* Ca3SiO (Imma), Hf substituting for Ca (10-fold site), 1 in 18: DFT-PBEsol substitution energy E_sub 1.84 eV